DFT results

Crystal  Symmetry  Case  Method  Remark  Result
amorphous phase of InGaZnO₄ (3 K/ps quench)  -  H atom (neighbours In at 1.75 Å (which has 5 O); nearest O at 2.41 and 2.73 Å) at an O vacancy holding one H (charge -1; as H on metal; the missing O was bonded to 2 In and 1 Ga; nearest metals Ga at 1.5 Å, In at 1.8 Å, In at 2.3 Å, Zn at 3.1 Å and Zn at 3.2 Å)  HSE06 on r2SCAN geometries  such values missed their lab check, which had only other elements; a learned potential made the glass; it may ionize in a larger cell; metals trap two of the electrons, and in HSE06 such forms are almost never as stable as charge +1  quadrupole coupling C_Q of ²H 0.059 MHz; field-gradient asymmetry η 0.06
non-crystalline In–Ga–Zn oxide with [In]:[Ga]:[Zn] = 3:1:2  -  O atom (bonded to 1 In and 3 Zn; 3.50 Å from the defect) at interstitial H (charge -1; as a hydroxyl; nearest metals Zn at 2.4 Å, Zn at 2.4 Å, Zn at 2.6 Å, In at 2.6 Å and In at 2.7 Å)  HSE06 on r2SCAN geometries  such values missed their lab check; a learned potential made the glass; it may ionize in a larger cell; metals trap two of the electrons, and in HSE06 such forms are almost never as stable as charge +1  quadrupole coupling C_Q of ¹⁷O 1.52 MHz
ZnF* + H* → Zn* + HF* on the W(110) surface  -  -  RPBE//rev-vdW-DF2  this method puts whole depositions too far uphill  reaction energy (each species adsorbed separately) 1.24 eV
splitting of an adsorbed H₂ molecule into 2 H adatoms on F-precovered Mo(321), F coverage 10.8 nm⁻²  -  periodic surface cell of 1.11 square nanometres  harmonic transition-state theory on rev-vdW-DF2  this method missed its lab check on clean surfaces' barriers  log10 of the forward rate constant in s⁻¹ (200 °C) 6.4; log10 of the forward rate constant in s⁻¹ (300 °C) 7.0; log10 of the forward rate constant in s⁻¹ (400 °C) 7.5; log10 of the backward rate constant in s⁻¹ (300 °C, per site at unit coverages) 6.1; log10 of the reaction probability per collision from the gas (300 °C, if the layer doesn't block it) -4.8
Pt-Ga compound Pt₃Ga  P4/mbm, No. 127  DFT-r2SCAN optimised crystal structure  r2SCAN + SOC + Boltzmann transport with a constant relaxation time  the same calculation in r2SCAN missed its lab check on Hall coefficients for a constant mean free path; the mean Hall coefficient's sign depends on the scattering that is assumed  ordinary weak-field Hall coefficient at 295 K (negative if electron-like) (field along a) 2.58 ×10⁻¹⁰ m³/C; ordinary weak-field Hall coefficient at 295 K (negative if electron-like) (field along c) 5.45 ×10⁻¹⁰ m³/C; ordinary weak-field Hall coefficient at 295 K (negative if electron-like) (averaged over directions) 3.53 ×10⁻¹⁰ m³/C
Si–Ti pair (neutral atoms, isolated)  -  most stable electronic state found, E = 0 for the dissociated atoms  scalar-relativistic Hartree-Fock  not checked against measurements  interaction energy (0.45 Å apart) 927.8 eV; interaction energy (0.5 Å apart) 690.2 eV; interaction energy (0.6 Å apart) 414.2 eV; interaction energy (0.7 Å apart) 271.3 eV; interaction energy (0.8 Å apart) 179.1 eV; interaction energy (0.9 Å apart) 116.2 eV
aqueous conversion of [Fe(C6H4O2)(OH)(H2O)3] (distorted octahedral, sextet, ligand bound by 2 phenolic O) to [Fe(C6H5O2)(OH)2(H2O)2] (octahedral, sextet, ligand bound by 1 phenolic O and 1 phenolic OH, protonated at coordinated phenolic O)  -  balanced by liquid water; ligand, in any protonation state: catecholate  r2SCAN-D4/SMD//B3LYP-D4 with no outer waters  not checked against measurements  standard Gibbs energy change at 25 °C 25.5 kJ/mol
gaseous Zn(OtBu)⁻  -  singlet, anion of: (tert-butoxo)zinc  ωB97X-D3(BJ)  -  zero-point energy 3.368 eV